Calculated properties

When LaCaO₂ [Fd3̄m] is calculated with r2SCAN, the shear modulus is 67 GPa and the Young's modulus is 170 GPa.